First-principles data

orthorhombic ordered Sn$_{0.25}$Si$_{0.75}$ (Pmma) | DFT-PBEsol | density of states within about 0.2 eV of the Fermi level: 0.169 states/eV per atom